DFT results

Task: estimate the PBE result for LaNiSi2(001) surface [Cmcm] (t_film = 6.2 Å).
Answer: density of states within about 0.2 eV of the Fermi energy 0.757 states/eV per atom

Q: What does PBEsol give for NaAlGe [P4/nmm]?
A: The density of states within about 0.2 eV of the Fermi energy is 0.149 states/eV per atom.

Q: What does LDA (VWN) give for ReSTe [R3m]?
A: The density of states within about 0.2 eV of the Fermi energy is 0.744 states/eV per atom and the Fermi velocity averaged over the Fermi surface is 3.246 10⁵ m/s.

Task: estimate the LDA (VWN) result for titanium mononitride(001) surface (t_film = 19.1 Å).
Answer: density of states within about 0.2 eV of the Fermi energy 0.414 states/eV per atom